First-principles data

r2SCAN+rVV10 run on ZrO2 + 6.25 at.% Gd (cation basis), orthorhombic Pbca, antipolar, with 1.56% of O sites empty to balance the dopant charge, coherent with the (001) plane of the polar phase at +1% biaxial strain, in its own most stable orientation, one SQS supercell (Zr30Gd2O63) (remark: not checked against measurements) finished: energy above the polar Pca2_1 film = -11.9 meV per formula unit
r2SCAN+rVV10 run on Sc-doped tetragonal (P42/nmc) Hf0.5Zr0.5O2 with Sc on 6.25% of cation sites and compensating vacancies on 1.56% of O sites, coherent with the (111) plane of the polar phase at +1% biaxial strain, in its own most stable orientation, one SQS supercell (Hf15Zr15Sc2O63) (remark: this method missed its lab check) finished: energy above the polar Pca2_1 film = 33.0 meV per formula unit